DFT results

| crystal | system | method | remark | log10 of the rate of crossing the barrier in s⁻¹ (from the gas at 1 Torr, per free site, 400 °C) | log10 of the rate of crossing the barrier in s⁻¹ (from the gas at 1 Torr, per free site, 600 °C) | log10 of the rate of crossing the barrier in s⁻¹ (from the gas at 1 Torr, per free site, 800 °C) | log10 of the rate of crossing the barrier in s⁻¹ (from the gas at 1 Torr, per free site, 1000 °C) | log10 of the rate constant of crossing the barrier in s⁻¹ (from the adsorbed state, 400 °C) | log10 of the rate constant of crossing the barrier in s⁻¹ (from the adsorbed state, 600 °C) |
|---|---|---|---|---|---|---|---|---|---|
| clean Si(001)-(2×1) surface, ε_xx = ε_yy = +3.0% | reaction SiH4(g) → SiH3* + H* (dissociative adsorption) at the two atoms of one dimer (bare Si and bare Si), 2.51 nm² slab cell | transition-state theory on HSE06-D3(BJ)//r2SCAN+rVV10 | r2SCAN+rVV10 missed its lab check on barriers | 4.5 | 4.2 | 4.0 | 3.9 | 10.8 | 11.0 |